First-principles data

1. amorphous multicomponent oxide with In, Ga and Zn cations in a mole ratio of 3:2:1, O atom (bonded to 3 In and 1 Zn; 2.86 Å from the defect) at an O vacancy (charge 0; the missing O was bonded to 1 In, 1 Ga and 1 Zn; nearest metals In at 1.8 Å, Ga at 2.5 Å, Zn at 2.6 Å, Zn at 2.7 Å and In at 3.3 Å): HSE06 on r2SCAN geometries (remark: such values missed their lab check; a learned potential made the glass; it may ionize in a larger cell) ¹⁷O quadrupolar coupling constant C_Q 3.32 MHz
2. amorphous In-Ga-Zn oxide (In:Ga:Zn = 5:1:3), O atom (bonded to 2 In and 2 Zn; 4.00 Å from the defect) at interstitial H (charge +1; as a hydroxyl; nearest metals In at 2.6 Å, In at 2.6 Å, In at 2.7 Å, In at 2.7 Å and In at 2.8 Å): DFT (r2SCAN) (remark: such values missed their lab check; a learned potential made the glass) ¹⁷O quadrupolar coupling constant C_Q 2.18 MHz, electric-field-gradient (EFG) asymmetry η 0.77
3. amorphous In-Zn-O with In:Zn = 1:3, O atom (bonded to 3 In and 1 Zn; 2.50 Å from the defect) at an O vacancy holding two H (charge +2; as one H on metal and a hydroxyl; the missing O was bonded to 1 In and 3 Zn; nearest metals In at 1.9 Å, Zn at 2.2 Å, Zn at 2.2 Å, Zn at 2.3 Å and In at 3.3 Å): DFT (r2SCAN) (remark: such values missed their lab check; a learned potential made the glass) ¹⁷O quadrupolar coupling constant C_Q 3.13 MHz, electric-field-gradient (EFG) asymmetry η 0.56
4. amorphous Ga-Zn-O with Ga:Zn = 1:1, O atom (bonded to 1 Ga and 2 Zn; 3.27 Å from the defect) at interstitial H (charge -1; as a hydroxyl; nearest metals Ga at 2.5 Å, Zn at 2.6 Å, Zn at 2.8 Å, Zn at 2.8 Å and Ga at 3.1 Å): LAK on r2SCAN geometries (remark: such values missed their lab check; a learned potential made the glass; metals trap two of the electrons; includes a lasting rearrangement of the glass) ¹⁷O quadrupolar coupling constant C_Q 4.11 MHz
5. amorphous In-Ga-O with In:Ga = 1:5, O atom (bonded to 3 Ga; 3.60 Å from the defect) at interstitial H (charge +1; as a hydroxyl; nearest metals Ga at 2.4 Å, Ga at 2.5 Å, Ga at 2.7 Å, Ga at 2.7 Å and In at 3.5 Å): HSE06 on r2SCAN geometries (remark: such values missed their lab check; a learned potential made the glass; includes a lasting rearrangement of the glass) ¹⁷O quadrupolar coupling constant C_Q 7.21 MHz
6. amorphous multicomponent oxide with In, Ga and Zn cations in a mole ratio of 5:1:6, O atom (bonded to 1 In, 1 Ga and 1 Zn at 1.85 to 2.12 Å), defect-free, quenched sample 5: LAK on r2SCAN geometries (remark: such values missed their lab check; a learned potential made the glass; the sign means little, as η is near 1) ¹⁷O quadrupolar coupling constant C_Q -4.42 MHz
7. amorphous multicomponent oxide with In, Ga and Zn cations in a mole ratio of 1:2:1, O atom (bonded to 2 Ga and 1 Zn at 1.85 to 2.07 Å), defect-free, quenched sample 6: LAK on r2SCAN geometries (remark: such values missed their lab check; a learned potential made the glass) ¹⁷O quadrupolar coupling constant C_Q 4.16 MHz
8. amorphous In-Ga oxide (In:Ga = 2:1), O atom (bonded to 2 In and 1 Ga; 2.83 Å from the defect) at an O vacancy holding one H (charge -1; as H on metal; the missing O was bonded to 2 In and 2 Ga; nearest metals In at 1.6 Å, In at 2.0 Å, Ga at 2.2 Å, Ga at 3.0 Å and Ga at 3.3 Å): LAK on r2SCAN geometries (remark: such values missed their lab check; a learned potential made the glass; it may ionize in a larger cell; metals trap two of the electrons, and in HSE06 such forms are almost never as stable as charge +1; includes a lasting rearrangement of the glass) ¹⁷O quadrupolar coupling constant C_Q 4.28 MHz
9. amorphous In-Zn-O with In:Zn = 2:1, O atom (bonded to 4 In; 2.77 Å from the defect) at interstitial H (charge -1; as H on metal; nearest metals In at 1.8 Å, Zn at 2.2 Å, Zn at 2.5 Å, In at 2.7 Å and In at 3.0 Å): HSE06 on r2SCAN geometries (remark: such values missed their lab check; a learned potential made the glass; usually not the lowest form at this charge; includes a lasting rearrangement of the glass) ¹⁷O quadrupolar coupling constant C_Q 2.30 MHz
10. amorphous multicomponent oxide with In, Ga and Zn cations in a mole ratio of 10:1:1, O atom (bonded to 4 In; 3.84 Å from the defect) at an O vacancy holding one H (charge -1; as H on metal; the missing O was bonded to 2 In and 1 Ga; nearest metals In at 1.6 Å, In at 2.1 Å, Ga at 2.4 Å, Zn at 3.6 Å and In at 3.9 Å): DFT (r2SCAN) (remark: such values missed their lab check; a learned potential made the glass; it may ionize in a larger cell; metals trap two of the electrons, and in HSE06 such forms are almost never as stable as charge +1) ¹⁷O quadrupolar coupling constant C_Q 1.96 MHz, electric-field-gradient (EFG) asymmetry η 0.74
11. amorphous In-Ga-O with In:Ga = 3:1, O atom (of a hydroxyl; neighbours In at 2.15 Å (which has 5 O), In at 2.34 Å (6 O), In at 2.37 Å (6 O); H at 0.975 Å; 0.98 Å from the defect) at interstitial H (charge -1; as a hydroxyl; nearest metals In at 2.5 Å, In at 2.5 Å, In at 2.8 Å, In at 3.0 Å and In at 3.3 Å): HSE06 on r2SCAN geometries (remark: such values missed their lab check; a learned potential made the glass; it may ionize in a larger cell; metals trap two of the electrons, and in HSE06 such forms are almost never as stable as charge +1; includes a lasting rearrangement of the glass) ¹⁷O quadrupolar coupling constant C_Q -5.59 MHz, electric-field-gradient (EFG) asymmetry η 0.44
12. amorphous multicomponent oxide with In, Ga and Zn cations in a mole ratio of 2:3:1, O atom (bonded to 1 In and 2 Ga; 3.48 Å from the defect) at an O vacancy (charge 0; the missing O was bonded to 2 In, 1 Ga and 1 Zn; nearest metals Zn at 1.4 Å, In at 1.8 Å, In at 2.3 Å, Ga at 2.7 Å and Ga at 3.8 Å): LAK on r2SCAN geometries (remark: such values missed their lab check; a learned potential made the glass) ¹⁷O quadrupolar coupling constant C_Q 3.45 MHz
13. amorphous multicomponent oxide with In, Ga and Zn cations in a mole ratio of 2:1:2, O atom (bonded to 2 In and 1 Ga; 3.22 Å from the defect) at an O vacancy (charge 0; the missing O was bonded to 1 In, 1 Ga and 1 Zn; nearest metals Ga at 1.6 Å, In at 1.6 Å, Zn at 2.0 Å, In at 3.3 Å and Zn at 3.4 Å): LAK on r2SCAN geometries (remark: such values missed their lab check; a learned potential made the glass) ¹⁷O quadrupolar coupling constant C_Q 4.42 MHz
14. amorphous In-Zn oxide (In:Zn = 1:1), O atom (bonded to 1 In and 3 Zn at 1.90 to 2.16 Å), defect-free, quenched sample 6: LAK on r2SCAN geometries (remark: such values missed their lab check; a learned potential made the glass) ¹⁷O quadrupolar coupling constant C_Q 3.05 MHz
15. amorphous In-Zn oxide (In:Zn = 5:1), O atom (bonded to 4 In at 2.15 to 2.35 Å), defect-free, quenched sample 6: r2SCAN with semicore states (remark: such values missed their lab check; a learned potential made the glass) ¹⁷O quadrupolar coupling constant C_Q -1.83 MHz
16. amorphous In-Zn oxide (In:Zn = 1:5), O atom (neighbours Zn at 1.86 Å (which has 2 O), Zn at 2.01 Å (4 O), Zn at 2.01 Å (4 O), In at 2.15 Å (5 O); 3.23 Å from the defect) at interstitial H (charge -1; as H on metal; nearest metals Zn at 1.7 Å, Zn at 1.7 Å, Zn at 1.9 Å, Zn at 3.1 Å and Zn at 3.2 Å): LAK on r2SCAN geometries (remark: such values missed their lab check; a learned potential made the glass; usually not the lowest form at this charge) ¹⁷O quadrupolar coupling constant C_Q -2.84 MHz, electric-field-gradient (EFG) asymmetry η 0.43
17. amorphous Ga-Zn oxide (Ga:Zn = 1:2), O atom (bonded to 2 Ga and 2 Zn at 1.89 to 2.06 Å), defect-free, quenched sample 3: LAK on r2SCAN geometries (remark: such values missed their lab check; a learned potential made the glass) ¹⁷O quadrupolar coupling constant C_Q -1.38 MHz
18. amorphous In-Ga-Zn oxide (In:Ga:Zn = 1:3:6), O atom (bonded to 1 Ga and 2 Zn at 1.83 to 2.02 Å), defect-free, quenched sample 6: LAK on r2SCAN geometries (remark: such values missed their lab check; a learned potential made the glass) ¹⁷O quadrupolar coupling constant C_Q 4.70 MHz
19. amorphous InGaZnO4 cooled from the melt at 3 K/ps, O atom (bonded to 4 In; 2.65 Å from the defect) at an O vacancy with one H 3.6 Å away (charge -1; as H on metal; the missing O was bonded to 2 In and 1 Zn; the metals nearest to the vacant site are Zn at 1.4 Å, Ga at 1.5 Å, In at 2.4 Å, Zn at 2.9 Å and Zn at 3.5 Å): LAK on r2SCAN geometries (remark: such values missed their lab check; a learned potential made the glass; metals trap two of the electrons, and in HSE06 such forms are almost never as stable as charge +1) ¹⁷O quadrupolar coupling constant C_Q -2.23 MHz
20. amorphous Ga-Zn-O with Ga:Zn = 5:1, O atom (bonded to 3 Ga and 1 Zn; 3.75 Å from the defect) at an O vacancy (charge 0; the missing O was bonded to 3 Ga; nearest metals Ga at 1.5 Å, Ga at 1.5 Å, Ga at 2.4 Å, Ga at 2.9 Å and Ga at 3.3 Å): HSE06 on r2SCAN geometries (remark: such values missed their lab check; a learned potential made the glass) ¹⁷O quadrupolar coupling constant C_Q 3.07 MHz
21. amorphous In-Ga-Zn oxide (In:Ga:Zn = 3:1:1), O atom (bonded to 3 In and 1 Zn; 2.37 Å from the defect) at an O vacancy with one H 3.4 Å away (charge -1; as H on metal; the missing O was bonded to 2 In, 1 Ga and 1 Zn; the metals nearest to the vacant site are In at 1.9 Å, In at 1.9 Å, In at 2.5 Å, Zn at 2.5 Å and Ga at 3.3 Å): HSE06 on r2SCAN geometries (remark: such values missed their lab check; a learned potential made the glass; metals trap two of the electrons, and in HSE06 such forms are almost never as stable as charge +1) ¹⁷O quadrupolar coupling constant C_Q 2.49 MHz
22. amorphous Ga-Zn-O with Ga:Zn = 1:5, O atom (bonded to 4 Zn; 2.94 Å from the defect) at an O vacancy (charge 0; the missing O was bonded to 4 Zn; nearest metals Zn at 1.5 Å, Zn at 1.5 Å, Zn at 1.9 Å, Zn at 2.4 Å and Zn at 3.4 Å): HSE06 on r2SCAN geometries (remark: such values missed their lab check; a learned potential made the glass) ¹⁷O quadrupolar coupling constant C_Q 1.84 MHz
23. amorphous multicomponent oxide with In, Ga and Zn cations in a mole ratio of 1:1:4, O atom (bonded to 1 In, 1 Ga and 1 Zn; 3.23 Å from the defect) at an O vacancy holding one H (charge +1; as H on metal; the missing O was bonded to 2 In and 2 Zn; nearest metals In at 1.9 Å, Zn at 2.0 Å, Zn at 2.2 Å, In at 3.0 Å and Ga at 3.0 Å): HSE06 on r2SCAN geometries (remark: such values missed their lab check; a learned potential made the glass) ¹⁷O quadrupolar coupling constant C_Q 3.85 MHz
24. amorphous Ga-Zn-O with Ga:Zn = 2:1, O atom (bonded to 2 Ga at 1.79 to 1.83 Å), defect-free, quenched sample 3: LAK on r2SCAN geometries (remark: such values missed their lab check; a learned potential made the glass) ¹⁷O quadrupolar coupling constant C_Q -5.31 MHz